Task: estimate the r²SCAN+U result for Ag2NiGeO4 [P2/m].
Answer: shear modulus of elasticity 47 GPa and E-modulus 129 GPa

Task: estimate the DFT (PBEsol) result for CrScC2 [Pnma, #62].
Answer: shear modulus of elasticity 116 GPa and E-modulus 299 GPa

Task: estimate the r²SCAN+rVV10 result for VMg2N3 [Cmc2_1, #36].
Answer: shear modulus of elasticity 55 GPa and E-modulus 145 GPa

Q: What does r2SCAN meta-GGA give for Pt5Cu6 [P1]?
A: The shear modulus of elasticity is 60 GPa and the E-modulus is 164 GPa.

Q: What does r2SCAN meta-GGA give for AgP2 [P2_1/c, #14]?
A: The shear modulus of elasticity is 29 GPa and the E-modulus is 78 GPa.

Q: What does r²SCAN+rVV10 give for gunningite (ZnSO4·H2O)?
A: The shear modulus of elasticity is 26 GPa and the E-modulus is 69 GPa.

Task: estimate the r²SCAN+rVV10 result for HgCu2GeSe3S [Cm, #8].
Answer: shear modulus of elasticity 25 GPa and E-modulus 66 GPa

Q: What does r2SCAN meta-GGA give for Ba3Zn5In2O11 [F-43m]?
A: The shear modulus of elasticity is 47 GPa and the E-modulus is 124 GPa.

Task: estimate the r²SCAN+U result for Sn3Ni3Li4Sb2O16 [Cm, #8].
Answer: shear modulus of elasticity 73 GPa and E-modulus 185 GPa

Task: estimate the r2SCAN meta-GGA result for MgSi16O32 [P2/m, #10].
Answer: shear modulus of elasticity 21 GPa and E-modulus 47 GPa

Q: What does r2SCAN meta-GGA give for ZnTi4N3 [P63/mmc]?
A: The shear modulus of elasticity is 126 GPa and the E-modulus is 312 GPa.

Task: estimate the r2SCAN meta-GGA result for Sc2GeSe [I4_1/amd, #141].
Answer: shear modulus of elasticity 55 GPa and E-modulus 134 GPa

Q: What does r2SCAN meta-GGA give for Zn7Mg2 [R-3m, #166]?
A: The shear modulus of elasticity is 38 GPa and the E-modulus is 97 GPa.

Task: estimate the r2SCAN meta-GGA result for La2Rh6P [Fm-3m].
Answer: shear modulus of elasticity 38 GPa and E-modulus 105 GPa

Q: What does r2SCAN meta-GGA give for BiNaSe2 [R-3m, #166]?
A: The shear modulus of elasticity is 24 GPa and the E-modulus is 59 GPa.

Task: estimate the r2SCAN meta-GGA result for SnZr3O8 [P2, #3].
Answer: shear modulus of elasticity 64 GPa and E-modulus 169 GPa

Task: estimate the r²SCAN+rVV10 result for AlCu2S3 [Cc, #9].
Answer: shear modulus of elasticity 29 GPa and E-modulus 80 GPa

Q: What does r2SCAN meta-GGA give for RhZr2Ge2 [C2/m, #12]?
A: The shear modulus of elasticity is 74 GPa and the E-modulus is 191 GPa.

Q: What does r²SCAN+rVV10 give for BaB4S7 [Pmn21]?
A: The shear modulus of elasticity is 57 GPa and the E-modulus is 135 GPa.

Task: estimate the r²SCAN+rVV10 result for CuGeON [Pmc2_1, #26].
Answer: shear modulus of elasticity 48 GPa and E-modulus 119 GPa

Q: What does r2SCAN meta-GGA give for GaCoMnV [F-43m, #216]?
A: The shear modulus of elasticity is 88 GPa and the E-modulus is 199 GPa.

Task: estimate the r²SCAN+U result for Ir8SnCu8Sr15O48 [P1, #1].
Answer: shear modulus of elasticity 49 GPa and E-modulus 131 GPa

Task: estimate the r2SCAN meta-GGA result for Tm3As2S [Immm, #71].
Answer: shear modulus of elasticity 65 GPa and E-modulus 158 GPa

Task: estimate the r²SCAN+rVV10 result for Sn2Rh [Cmce, #64].
Answer: shear modulus of elasticity 54 GPa and E-modulus 141 GPa